compound & space group & case & method & remark & result \\
\hline
substrate-free HfO2 film with a thickness of 6 cation layers, cut parallel to the (001) plane of the polar Pca21 crystal & - & polar axis c, each side gains 1 HCl for every 26 Å² cell, face names follow the film's polarization when cut & r2SCAN on r2SCAN+rVV10 geometries & not checked against measurements; the film left that phase as it relaxed, and what it became depends on the search; rough, as the bare film leaves this phase & energy change from the bare film (per HCl taken up, negative if favorable) -1.979 eV \\
gas-phase reaction SnMe3(NiPr2) → SnHMe3 + iPrN=CMe2 & - & - & ωB97M(2)//PBE0-D3(BJ) & not checked against measurements & reaction enthalpy at 298 K 65.4 kJ/mol \\
gaseous CoH2Cl & - & name: chlorodihydridocobalt & PBE0-D3(BJ)//ωB97X-D3(BJ) & not checked against measurements & anion vertical detachment energy 3.35 eV \\
Ga-Zn-O in the amorphous phase (Ga:Zn at. ratio 1:5) & - & O atom (bonded to 1 Ga and 2 Zn; to 1 Ga and 3 Zn without the defect; 3.91 Å from the defect) at an O vacancy (charge +2; the missing O was bonded to 4 Zn; nearest metals Zn at 2.3 Å, Zn at 2.7 Å, Zn at 2.8 Å, Zn at 3.4 Å and Zn at 3.7 Å) & r2SCAN meta-GGA & not checked against measurements; a learned potential made the glass; without the cell's charged background, about 0.2 eV higher per unit of positive charge; with the core hole its sign may differ & initial-state O 1s binding-energy shift (relative to its element's mean in the defect-free film) -0.53 eV; initial-state O 1s binding-energy shift (relative to the same atom without the defect) -0.91 eV \\
interstitial Cu atom in organosilicate glass (SiCOH) with 25% CH2 bridges & - & q = +1, E_F = E_g/2 above the VBM, average of the lowest-energy sites of all cells & PBEsol on r2SCAN geometries & not checked against measurements; the glass is a bond-switching model & solution energy (against bulk Cu) 2.64 eV; solution energy (against a free Cu atom) -1.43 eV \\
cleavage of adsorbed SiH2 into adsorbed SiH and H on CoSi2(111) & - & - & non-spin-polarized r2SCAN+rVV10//rev-vdW-DF2 in VASP & the same calculation in rev-vdW-DF2 missed its lab check; these minima needn't be the lowest & forward barrier from the local minimum just before the transition state 0.913 eV; reverse barrier from the local minimum just after the transition state 0.188 eV \\
free-standing (210) slab of antipolar orthorhombic (Pbca) Hf0.5Zr0.5O2 with 5 cation layers & - & orientation given in the axes of a 10.0 × 5.2 × 5.1 Å cell, Hf planes alternating with Zr planes, both faces clean & PBEsol on r2SCAN+rVV10 geometries & not checked against measurements & surface energy (mean of both faces) 1.69 J/m²; energy relative to the bulk monoclinic (P21/c) phase 815.5 meV per cation; energy of the crystal that it was cut from relative to the bulk monoclinic (P21/c) phase 41.1 meV per cation; magnitude of the difference between its faces' vacuum levels 0.20 eV \\
Be2Ta3 & P4/mbm & orientation-averaged, single crystal, diffuse surface scattering (p = 0) & r2SCAN with spin–orbit coupling + a Boltzmann size-effect model & not checked against measurements; its bulk resistivity comes from a calculation that missed its lab check; the phonons aren't converged & square-wire resistivity at 295 K (5 nm wide) 57.0 μΩ cm; square-wire resistivity at 295 K (10 nm wide) 46.5 μΩ cm; square-wire resistivity at 295 K (20 nm wide) 41.5 μΩ cm; square-wire resistivity at 295 K (50 nm wide) 38.8 μΩ cm \\
α-cristobalite SiO2(101) with 4.9 single silanols per nm² & - & reaction O-AlEt2* + H2O + H2O → O-AlEt(OH)* + C2H6 + H2O (co-reactant's ligand exchange; following O-H* + AlEt3 → O-AlEt2* + C2H6; the grafted Al is bonded to one O and one OH of the surface), 1.63 nm² cell & transition-state theory on HSE06-D3(BJ)//r2SCAN+rVV10 & r2SCAN+rVV10 missed its lab check on barriers & log10 of the rate constant of crossing the barrier in s⁻¹ (from the adsorbed state, 100 °C) 3.1; log10 of the rate constant of crossing the barrier in s⁻¹ (from the adsorbed state, 200 °C) 4.9; log10 of the rate constant of crossing the barrier in s⁻¹ (from the adsorbed state, 300 °C) 6.1; log10 of the rate constant of crossing the barrier in s⁻¹ (from the adsorbed state, 400 °C) 7.0 \\
the gas-phase dissociation tBu-amd⁻ → CH3C(N)NC(CH3)3⁻ + tBu & - & parent molecule: the neutral radical of the N,N'-di-tert-butylacetamidinato ligand & ωB97M-V//ωB97X-D3(BJ) & not checked against measurements & dissociation energy at 0 K 2.89 eV \\
Ru at the Cu(111)/β-Si3N4(0001) coincidence interface & - & most favourable interstitial site, a single solute atom per 0.50 nm², 9:1 in-plane cell ratio, misoriented by 0°, Si3N4 strained -0.3%/-0.3% & r2SCAN meta-GGA & not checked against measurements; an idealized interface, with no sites tried inside the Si3N4 & segregation energy from a substitutional site in bulk Cu (negative if bound) 0.56 eV \\
neutral H atom interacting with a neutral O atom in vacuum & - & lowest electronic state found, relative to the separated-atom limit & scalar-relativistic r2SCAN & not checked against measurements & interaction energy (0.05 Å apart) 1738.0 eV; interaction energy (0.07 Å apart) 1125.7 eV; interaction energy (0.1 Å apart) 690.5 eV; interaction energy (0.125 Å apart) 498.7 eV; interaction energy (0.15 Å apart) 375.9 eV; interaction energy (0.2 Å apart) 229.4 eV \\
non-polar orthorhombic (Pbcn) HfO2 with Lu on 6.25% of the cation sites and compensating vacancies on 1.56% of the O sites & - & stress-free, one quasi-random Hf30Lu2O63 cell & r2SCAN+rVV10 & - & effective coordination number of Lu 5.4; mean bond length of Lu 2.180 Å; effective coordination number of Hf 5.8; mean bond length of Hf 2.079 Å; effective coordination number of O 2.9; mean bond length of O 2.084 Å \\
Al0.75Sc0.25N in the flat-layer P6_3/mmc-type hexagonal structure (planarity imposed), 8.33% of cation sites occupied by Ga & - & epitaxially strained to the (0001) plane of the wurtzite phase at +2% biaxial strain, single Al32Sc12Ga4N48 SQS & DFT-LDA & the same calculation in HSE06 missed its lab check & calculated band gap (counting any defect levels) 1.67 eV \\
V_O defect in the interface region of a-SiO2 on a-InGaZnO4 & - & d = 4.3 Å from interface 2 into a-SiO2, local coordination 2 × Si, E_F = E_V (a-InGaZnO4), μ ref. O2 molecule & r2SCAN meta-GGA & one site in one model; not checked against measurements & formation energy (charge 0) 5.52 eV \\
bare RuAl(110) & - & surface Al atom (bonded to 6 Ru and 4 Al, and to W of the adsorbate; 0.1 Å below the adsorbate-free surface's top heavy atom; one of 2 alike) beside reacted WCl6 (split into Cl4W (on Al and Ru) and 2 × Cl (on Al and Ru)), coverage 1.00 per nm² & PBEsol ΔSCF on r2SCAN+rVV10 geometries & its lab check passed, but had no case like this; its calibration, in a metal, may not carry over; other products may be lower & core-level Al 2p3/2 binding energy (from the Fermi level, calibrated to one measured line) 72.05 eV \\
bromellite (BeO) & - & Zr incorporated on the Be sublattice & r2SCAN with HSE06 band edges & a further charge may be stable & highest stable charge 2 e; lowest stable charge -4 e \\
Al at the Σ3 (111)[1-10] symmetric tilt grain boundary in fcc Cu & - & substituting for Cu 2.1 Å from the boundary plane, one solute atom per 0.66 nm² & r2SCAN meta-GGA & this method missed its lab check & segregation energy from a substitutional site in bulk Cu (negative if bound) 0.02 eV \\
β-Si3N4(0001) (Cl: 6.0 nm⁻², NH: 6.0 nm⁻²) & - & etch step (*N)2(*NH)SiCl + HF(g) → (*N)2(*NH)SiF + HCl(g) (HF replacing Cl), simulation box with 1.50 nm² in-plane area & HSE06-D3(BJ)//r2SCAN+rVV10 & one edge is a state of the slab's back & lowest unoccupied level of the slab (after the step, with any gaseous product gone, relative to vacuum) -2.09 eV \\
silicon (space group Fd-3m) with a substitutional indium concentration of 1.5×10²¹ atoms/cm³ (3.12 at.%) & - & periodic dopants in the neutral charge state, lattice vectors of the r2SCAN-relaxed undoped host, spin-orbit effects omitted & r2SCAN meta-GGA & not checked against measurements & Fermi level below the valence band edge (undoped host with as many holes in jellium) 0.394 eV \\
atomic Al adsorbed on Al/Sc-terminated Al3Sc(111) precovered with 9.5 C per nm² & - & slab area 1.16 × 10⁻¹⁴ cm² per cell & rev-vdW-DF2 & the surface itself rearranges; the layer rearranges into a lower form than its reference; may include a further rebuilding of the surface & shortest bond from adsorbate Al to surface Al 2.59 Å; shortest bond from adsorbate Al to surface Sc 3.43 Å \\
9R Li & R-3m & r2SCAN structure & r2SCAN meta-GGA & - & product ρλ of resistivity and mean free path (constant mean free path, along a) 9.86 ×10⁻¹⁶ Ω m²; product ρλ of resistivity and mean free path (constant mean free path, along c) 9.72 ×10⁻¹⁶ Ω m²; product ρλ of resistivity and mean free path (constant mean free path, from the conductivity's mean over directions) 9.81 ×10⁻¹⁶ Ω m² \\
freestanding monolayer h-BN with adsorbed O3 & - & adsorbed as the whole molecule, 0.74 per square nanometre & rev-vdW-DF2//r2SCAN+rVV10 & not checked against measurements & adsorption energy (negative if bound) -0.22 eV \\
gas-phase fragmentation reaction [ZrCl(NH2)]⁺ → [NH2]⁺ + ZrCl & - & - & ωB97M-V//ωB97X-D3(BJ) & not checked against measurements; a ground state's spin is unsure & dissociation energy at 0 K 9.06 eV \\